Calculations on the (110) face of copper vanadium oxide CuV2O6 (P-1) (film 12.8 angstroms in thickness) with HISS yield an electron affinity (EA) of 5.8 eV.
With r2SCAN, we obtain for Ti_Sc in strontium scandium antimonide SrScSb (I4/mmm) (site fraction 1/10) a DOS near EF (about ±0.4 eV) of 0.657 states/eV per atom, a spin polarisation of the electronic states near the Fermi level of 30.17 % and a net spin magnetic moment per cell of 9.477 Bohr magnetons.
With optB88-vdW, we obtain for the (001) face of lithium barium niobium nitride Li3Ba2NbN4 (C2/c) (film 14.3 angstroms in thickness) an electron affinity (EA) of 1.7 eV.
With r2SCAN, we obtain for Au_Zn (site 1 of 2) in calcium zinc arsenide Ca2Zn2As3 (P-1) (site fraction 1/8) a lattice parameter a of 4.155 angstrom, a cell length b of 8.079 angstrom, a c-axis lattice parameter of 9.687 angstrom, a ⟨d⟩ from the doped site to its 4 NNs of 2.669 angstrom and a volume change per atom of 0.501 %.
Calculations on a 2D sheet of Ga2TeS (P6_3mc) (1-layer slab) with HSE06+D3(BJ) (remark: doubtful) yield an electron affinity (EA) of 3.5 eV.
With BEEF-vdW, we obtain for the (101) face of intermetallic Ca5Ag4Zn (P4/mmm) (film 14.3 angstroms in thickness) (remark: doubtful: it includes the strain energy of another functional's geometry) a surface energy per unit area of 0.8 J/m2.
With r²SCAN+D4, we obtain for Ca3Cd4 (Immm) (remark: doubtful: it includes the strain energy of another functional's geometry) a formation energy per atom of -0.3 eV atom⁻¹.
With r²SCAN-L, we obtain for Hf4S4SeTe3 (P1) (remark: doubtful: the average over energy may be far from the value at the Fermi level itself, and can even change the other way) a DOS near EF (about ±0.4 eV) of 0.164 states/eV per atom.
With PBEsol, we obtain for Va_O[0] (next to 2 V and 1 W) in tungsten titanium vanadium oxide W2TiVO8 (P2/m) (calculated in a cell of 24 atoms) (remark: not the ground state) a DOS near EF (about ±0.4 eV) of 0.525 states/eV per atom, a spin polarisation of the electronic states near the Fermi level of 4.25 %, a net spin magnetic moment per cell of 3.462 Bohr magnetons and a max. atomic spin moment ms of 1.227 Bohr magnetons.
Calculations on v_Te[0] in CdZn2S2Te (P3m1) (calculated in a cell of 24 atoms) with r²SCAN0 yield a calculated max. energy gap near EF of 2.367 eV and a calculated electronic gap between occupied and empty levels of 2.367 eV.
With PBEsol+SOC, we obtain for Ni_Rh in strontium rhodium oxide SrRh2O6 (P-31m) (site fraction 1/6) a DOS near EF (about ±0.4 eV) of 0.681 states/eV per atom, a net spin magnetic moment per cell of 3.151 Bohr magnetons, a max. atomic spin moment ms of 0.473 Bohr magnetons and a highest atom-resolved orbital moment mL in absolute value of 0.013 Bohr magnetons.
Calculations on the (100) face of intermetallic ZrTiSn (P4/nmm) (film 9.9 angstroms in thickness) with PBEsol yield a work function of 3.9 eV.